DFT results

Crystal & Symmetry & Case & Theory & Remark & Result & experimental value \\
\hline
Ga$_{3}$AlIn$_{2}$N$_{6}$ & No. 157 & - & PBEsol & - & V/N 12.5 A^3/atom & - \\
wurtzite AlP & P63mc & (10-10) surface, 10.0 Å film & MACE-MPA-0 (machine-learned potential) & - & E$_{surf}$ 0.78 J/m² & - \\
In$_{4}$GaSb$_{3}$As$_{2}$ & No. 8 & - & SevenNet-0 (machine-learned potential) & - & ΔE$_{f}$ -0.16 eV per atom & - \\
CrB(001) & No. 63 & 5.8 Å film & PBE & doubtful & near-Fermi-level density of states (DOS, window half-width ≈ 0.2 eV) 0.968 states/eV per atom & - \\
NaSbTe$_{2}$(11$\bar{2}$0) & No. 156 & 13.0 Å film & PBEsol & doubtful: the cells may differ in a second way, such as a distortion that only some of them made, so their differences needn't come from the stated change & IP 5.10 eV & - \\
3R-WS$_{2}$ & - & - & LDA & - & calculated minimum direct energy gap 1.913 eV & smallest direct gap = 2.06 eV (3R, 77 K, A exciton transition energy, exciton binding not added) \\
HfZrO4 & P21/c & (010) surface, 4.8 Å film & PBEsol & - & mean distance to the closest neighbouring atom 1.959 Å; vertical distance between the film's topmost and bottommost nuclei 4.291 Å; minimum nearest-neighbour distance 1.939 Å & - \\
ZnIn$_{2}$Te$_{4}$ & No. 121 & - & r2SCAN & - & ΔE$_{f}$ -0.50 eV per atom & - \\
SnSTe & P3m1 & sheet, 3 layers & r2SCAN+D3(BJ) & doubtful & electron work function 5.02 eV & - \\
KYPt$_{2}$P$_{2}$ & No. 25 & - & PBE & - & near-Fermi-level density of states (DOS, window half-width ≈ 0.4 eV) 0.445 states/eV per atom & - \\
Y$_{2}$Sc$_{2}$InN$_{5}$ & No. 12 & neutral $\mathrm{Sc_{Y}}$ center, 30-atom cell & PBE0 & - & calculated width of the largest electronic gap close to E$_{F}$ 2.471 eV; calculated gap between the highest occupied and lowest unoccupied levels 2.471 eV & - \\
L12 Pd3Fe & Pm-3m & (111) surface, 8.8 Å film & r2SCAN & - & near-Fermi-level density of states (DOS, window half-width ≈ 0.2 eV) 0.608 states/eV per atom; near-E$_{F}$ spin polarization -51.32 %; maximum local spin moment 3.492 μ_B & - \\
SnGeBi4Te8 & Cm & sheet, 2 layers & r2SCAN+D3(BJ) & doubtful & electron work function 5.28 eV & - \\
CoNiSi2 & Pmm2 & (110) surface, 4.3 Å film & LDA & - & electron work function 5.05 eV & - \\
ordered Al$_{0.25}$Ga$_{0.75}$N & No. 215 & - & PBEsol & - & highest Γ-point phonon frequency of the simulation cell 692.7 cm⁻¹; energy relative to the composition-weighted average of GaN and AlN in their F$\bar{4}$3m forms 1.432 meV per atom & - \\
Ti$_{3}$Co$_{3}$Ge$_{2}$Si & No. 189 & $\mathrm{As_{Ge}}$ center, 25% As & PBEsol & - & cell length a 6.074 Å; unit-cell edge length c 3.652 Å; average distance from the dopant site to its 9 nearest neighbors 2.505 Å; change in average atomic volume -0.169 % & - \\
SnO & No. 31 & ultrathin sheet, 1 layer & rVV10 & - & electron affinity 3.04 eV & SnO (P4/nmm): electron affinity = 3.8 eV (printed film about 4 nm thick, UPS) \\
monoclinic HfO$_{2}$(010) & - & 10.3 Å film & PBEsol & - & E$_{surf}$ 2.73 J/m² & - \\
SnGeSi$_{2}$O$_{8}$ & No. 47 & neutral $\mathrm{Ge_{Si}}$ center (site 2 of 2), 36-atom cell & PBE & - & calculated width of the largest electronic gap close to E$_{F}$ 2.052 eV; calculated gap between the highest occupied and lowest unoccupied levels 2.052 eV & - \\
cubic AlN(110) & No. 216 & 9.3 Å film & BLYP & - & electron affinity 2.49 eV & AlN (P63mc): electron affinity = 1.9 eV \\
CaLaCu$_{4}$Ge$_{4}$ & No. 12 & - & PBE & - & cell length a 11.10 Å; length of lattice vector b 4.204 Å; unit-cell edge length c 8.383 Å; volumetric mass density 6.626 g/cc; mean distance to the closest neighbouring atom 2.611 Å; angle between the a and c axes of the conventional cell 112.0 deg & - \\
SnGe$_{4}$SeTe$_{4}$ & No. 8 & neutral $\mathrm{Te_{Ge}}$ center (site 3 of 4), 30-atom cell & r2SCAN+rVV10 & - & mean outward displacement of first-shell atoms from the defect site 0.237 Å; largest displacement of a host atom 0.413 Å & - \\
In$_{3}$GaAlSb$_{5}$(11$\bar{2}$0) & No. 160 & 9.0 Å film & r2SCAN & - & electron affinity 3.85 eV & - \\
TiSe2 & - & Bi substituting for Ti in a sheet, 8.33% Bi & optB88-vdW & - & electron work function 5.62 eV & - \\